{"formula": "amorphous InGaZnO4 of low density (5.53 g/cm³)", "case": "Ga atom (with a share of the trapped electrons; neighbours O at 1.87, 1.87 and 1.93 Å; nearest metal In at 2.59 Å; 1.82 Å from the defect) at an O vacancy (charge 0; the missing O was bonded to 3 In and 1 Ga; nearest metals In at 1.5 Å, Ga at 1.8 Å, In at 2.6 Å, In at 2.7 Å and Ga at 3.2 Å)", "xc": "r2SCAN meta-GGA", "remark": "such values missed their lab check; a learned potential made the glass; includes a lasting rearrangement of the glass", "⁷¹Ga quadrupole coupling constant (C_Q) [MHz]": -21.7, "asymmetry ηQ of the quadrupole coupling tensor": 0.61}